Simulation summary

r2SCAN+rVV10 predicts that HBr adsorption on Ge(100)-2×1 with a single H on each atom of every dimer (molecularly adsorbed at 0.78 per nm²) (remark: not checked against measurements) has an adsorption energy (negative if bound) of -0.21 eV.

rev-vdW-DF2//r2SCAN+rVV10 predicts that NH₂ adsorption on Si(100)-2×1 with a single H on each atom of every dimer (molecularly adsorbed at 0.85 per nm²) (remark: not checked against measurements; at best metastable, as a reacted form is lower in r2SCAN+rVV10; a bond of the surface opens) has an adsorption energy (negative if bound) of -1.77 eV.

HSE06-D3//r2SCAN+rVV10 gives OCH₃ adsorbed on α-cristobalite SiO₂(101) with 4.9 × 10¹⁴ single silanols per cm² (molecularly adsorbed at 0.61 per nm²) (remark: the same calculation in r2SCAN+rVV10 missed its lab check) an adsorption energy (negative if bound) of -0.53 eV.

r2SCAN+rVV10 predicts that Hf(OiPr)4 adsorbed on amorphous Si3N4 with 4.3 NH2 and 4.3 NH per nm² (coverage 0.43 per nm², intact) (remark: not checked against measurements; partly dissociated, with a bond stretched by over 18%; one small patch, and a learned potential made the glass; counts from the monomer, though the vapour can be largely dimers; the surface is metastable, as it has a lower form; a bond of the surface opens) has an adsorption energy (negative if bound) of -1.99 eV.

RPBE-D3//r2SCAN+rVV10 gives EtNH2 adsorbed on fluorinated α-Al2O3(0001), with 15.3 bridging F per nm² (molecularly adsorbed at 0.73 per nm²) (remark: not checked against measurements) an adsorption energy (negative if bound) of -0.27 eV.

RPBE-D3//r2SCAN+rVV10 predicts that Cl2 adsorbed on fluorinated monoclinic HfO2(001), with 7.6 bridging F per nm² (coverage 0.95 per nm², intact) (remark: not checked against measurements; one of several forms of this termination; the surface is metastable, as it has a lower form) has an adsorption energy (negative if bound) of -0.39 eV.

r2SCAN+rVV10//rev-vdW-DF2 gives cyclo[CH2CH2CH2CH2CH2CH2] adsorbed on Mo(110) (remark: the same calculation in rev-vdW-DF2 missed its lab check) an adsorption energy (negative if bound) of -0.74 eV and a formation energy (against CH4(g) and H2(g)) of 3.60 eV.

r2SCAN+rVV10//rev-vdW-DF2 gives CH3C(O)CHCCH2 adsorbed on Al/Ir-terminated IrAl(110) (remark: the same calculation in rev-vdW-DF2 missed its lab check) an adsorption energy (negative if bound) of -3.01 eV and a formation energy (against CH4(g), H2O(g) and H2(g)) of 5.11 eV.

rev-vdW-DF2 predicts that HF adsorbed on Ru(0001), with a quarter layer of O in hcp hollows (2×2) (coverage 0.99 per nm², intact) (remark: not checked against measurements) has an adsorption energy (negative if bound) of -0.39 eV.

HSE06-D3//r2SCAN+rVV10 gives Si₂Cl₆ on the bare (101) surface of anatase TiO₂ (molecularly adsorbed at 0.86 per nm²) (remark: not checked against measurements; at best metastable, as a reacted form is lower in r2SCAN+rVV10) an adsorption energy (negative if bound) of -1.11 eV.

r2SCAN+rVV10 gives hexafluoroacetylacetone (enol) adsorbed on bare CoSi2(111), ending in a Si-Co-Si trilayer (coverage 0.91 per nm², intact) (remark: not checked against measurements) an adsorption energy (negative if bound) of -1.58 eV.

r2SCAN+rVV10 predicts that HCl adsorbed on a free sheet of graphene (coverage 0.77 per nm², intact) (remark: not checked against measurements) has an adsorption energy (negative if bound) of -0.16 eV.

rev-vdW-DF2 predicts that tBuOH adsorbed on Ir(111), with a quarter layer of O in fcc hollows (2×2) (molecularly adsorbed at 0.98 per nm²) (remark: not checked against measurements) has an adsorption energy (negative if bound) of -0.97 eV.

r2SCAN+rVV10//rev-vdW-DF2 gives HN(CH3)2 adsorbed on Ni/Si-terminated NiSi(111) (remark: the same calculation in rev-vdW-DF2 missed its lab check) an adsorption energy (negative if bound) of -1.77 eV and a formation energy (against CH4(g), NH3(g) and H2(g)) of 0.34 eV.